DFT results

Calculations on a Ga dangling bond (backed by two As and one O) with added Cl (charge 0; 0.1 Å into the In0.5Ga0.5As from the interface; nearest its centre are Cl at 1.1 Å, Ga at 1.1 Å and O at 2.6 Å) in a stack of Al2O3 on the cation-terminated (001) face of In0.5Ga0.5As with PBEsol on HSE06 geometries (remark: atoms' shifts narrowly missed their lab check; one small model of the interface; the alloy is an ordered stand-in) yield an As 3d ΔBE due to the defect (initial state, single atom, r = 4.3 Å from the defect centre) of -0.04 eV, an O 1s ΔBE due to the defect (initial state, single atom, r = 4.4 Å from the defect centre) of -0.04 eV, an In 3d ΔBE due to the defect (initial state, single atom, r = 4.5 Å from the defect centre) of 0.08 eV, an Al 2p ΔBE due to the defect (initial state, single atom, r = 4.6 Å from the defect centre) of -0.02 eV, an O 1s ΔBE due to the defect (initial state, single atom, r = 4.7 Å from the defect centre) of 0.03 eV and a Ga 2p ΔBE due to the defect (initial state, single atom, r = 4.9 Å from the defect centre) of 0.05 eV.